Computed values

compound & symmetry & case & functional & remark & result \\
\hline
Mo & Im-3m & randomly placed Mn atoms on Mo sites, 12.0 per 100 lattice sites, begun with parallel moments & LDA on PBEsol geometries & from only two cells & DOS at E$_{F}$ 0.81 states/(eV atom) \\
tantalum disilicide (TaSi$_{2}$) & P6$_{2}$22 & freestanding [10-10]-oriented nanowire, 0.58 nm in diameter,, 15 atoms per repeat, as Ta5Si10 & r²SCAN & partly reconstructed from the ideal cut; another spin state competes & DOS at E$_{F}$ 0.335 states/(eV atom) \\
ruthenium monoaluminide (RuAl) & Pm-3m & randomly distributed Ti_Al substitutional defects, 11.8 per 100 lattice sites, or 24% of the Al sites & LDA on PBEsol geometries & - & DOS at E$_{F}$ 0.74 states/(eV atom) \\
cobalt disilicide (CoSi$_{2}$) & Fm-3m & atomic site-swapping disorder, long-range order parameter 0.74, where 1 is ordered and 0 random, begun with parallel moments & r²SCAN on PBEsol geometries & not fully relaxed; this functional tends to overestimate metals' moments & DOS at E$_{F}$ 0.33 states/(eV atom); excess energy per atom over the defect-free crystal 0.199 eV/atom \\
tantalum monophosphide (TaP) & I4$_{1}$md & suspended (001)-oriented film, 0.57 nm in thickness,, 4 atomic layers, unlike faces with the top one Ta-terminated, with 9 H atoms/nm² adsorbed in an ordered layer on the top face & PBEsol + non-self-consistent spin-orbit coupling on rescaled r²SCAN geometries & the relaxation wasn't fully converged; functionals differ widely on its moments & Fermi-level DOS normalized per conductor atom 0.824 states/(eV atom) \\
copper dialuminide (CuAl$_{2}$) & I4/mcm & randomly distributed Zr_Al substitutional defects, 2.9 per 100 lattice sites, or 4% of the Al sites & r²SCAN on PBEsol geometries & many defects may have changed form on relaxing & DOS at E$_{F}$ 0.32 states/(eV atom) \\
Re & P63/mmc & free-standing 0.74 nm diameter [2-1-10] nanowire, 8 atoms per repeat & r²SCAN & partly reconstructed from the ideal cut & DOS at E$_{F}$ 0.923 states/(eV atom) \\
Ni$_{45}$Al$_{30}$N$_{25}$ (amorphous) & - & melt-quenched, begun with parallel moments & LDA on PBEsol geometries & its elements have begun to separate, so it may depend on the cell's size; a learned potential made the glass & DOS at E$_{F}$ 0.53 states/(eV atom) \\
TaC & Fm-3m & randomly placed Mo atoms on Ta sites, 12.0 per 100 lattice sites, or 24% of the Ta sites & r²SCAN on PBEsol geometries & - & DOS at E$_{F}$ 0.29 states/(eV atom) \\
copper (Cu) & Fm-3m & randomly distributed Ta_Cu substitutional defects, 5.8 per 100 lattice sites & GGA-PBEsol & - & DOS at E$_{F}$ 0.39 states/(eV atom) \\
nickel monoaluminide (NiAl) & Pm-3m & randomly distributed Sb_Al substitutional defects, 2.8 per 100 lattice sites, or 6% of the Al sites & r²SCAN on PBEsol geometries & - & DOS at E$_{F}$ 0.37 states/(eV atom) \\
tantalum mononitride (TaN) & Fm-3m & freestanding [100]-oriented nanowire, 0.43 nm in diameter,, 6 atoms per repeat, as Ta3N3 & PBEsol on rescaled r²SCAN geometries & - & DOS at E$_{F}$ 0.869 states/(eV atom) \\
zirconium disilicide (ZrSi$_{2}$) & Cmcm & suspended (010)-oriented film, 0.99 nm in thickness,, 6 atomic layers, both faces Si-terminated and cut 2.14 Å above the next Zr layer & r²SCAN & - & DOS at E$_{F}$ 0.869 states/(eV atom) \\
molybdenum monophosphide (MoP) & P-6m2 & suspended (10-10)-oriented film, 0.84 nm in thickness,, 6 atomic layers, unlike faces with the top one P-terminated, with 9.7 O atoms/nm² adsorbed in an ordered layer on the top face & r²SCAN & - & Fermi-level DOS normalized per conductor atom 0.438 states/(eV atom) \\
hafnium mononitride (HfN) & Fm-3m & randomly distributed Ru_Hf substitutional defects, 12.0 per 100 lattice sites, or 24% of the Hf sites & GGA-PBEsol & not fully relaxed & DOS at E$_{F}$ 0.24 states/(eV atom) \\
Ru$_{36}$Al$_{24}$O$_{40}$ (amorphous) & - & melt-quenched & LDA on PBEsol geometries & its elements have begun to separate, so it may depend on the cell's size; a learned potential made the glass & DOS at E$_{F}$ 0.43 states/(eV atom) \\
Ru$_{60}$Al$_{15}$O$_{25}$ (amorphous) & - & melt-quenched & r²SCAN on PBEsol geometries & its elements have begun to separate, so it may depend on the cell's size; a learned potential made the glass & DOS at E$_{F}$ 0.62 states/(eV atom) \\